Simulation summary

Formula & Case & Theory & Remark & Result \\
\hline
a regular O atom near the interface of Al2O3 on cation-terminated In0.5Ga0.5As(001) & 1.2 Å into the amorphous Al2O3 from interface 1, the upper cation-terminated (001) face of In0.5Ga0.5As against Al2O3, total charge +1, reaction: H in a bond of the channel → H on the interface's O & r2SCAN + harmonic transition-state theory & one path at one site in one model; the bonds that change differ from those named; only H's modes are counted; no tunnelling; not checked against measurements & forward kinetic isotope effect, kH/kD, at 125 °C 2.2; forward kinetic isotope effect, kH/kD, at 400 °C 1.8; kH/kD for the reverse reaction at 125 °C 5.4; kH/kD for the reverse reaction at 400 °C 2.8 \\
O vacancy near the a-Al2O3/SnO(001) interface & 2.7 Å into the amorphous Al2O3 from interface 1, total charge 0, reaction: the O vacancy + H2 → 2 H on its cations & r2SCAN+rVV10 + harmonic transition-state theory & one path at one site in one model; only H's modes are counted; no tunnelling; not checked against measurements & forward kinetic isotope effect, kH/kD, at 125 °C 1.8; forward kinetic isotope effect, kH/kD, at 400 °C 1.9 \\